Computed values

GaAs (F-43m) with Zr on 6.25% of the Ga sites (1.4×10²¹ cm⁻³), periodic array of neutral dopants, at the undoped r2SCAN lattice, no spin-orbit coupling by LAK on r²SCAN geometries (remark: not checked against measurements) → theoretical mean energy of the majority-spin Zr d level in the gap (above the valence band edge) 1.41 eV, theoretical bottom of the majority-spin Zr d level in the gap (above the valence band edge) 1.21 eV, theoretical top of the majority-spin Zr d level in the gap (above the valence band edge) 1.54 eV, filling of the majority-spin Zr d level in the gap 49 %, share on Zr of the majority-spin Zr d level in the gap 70 %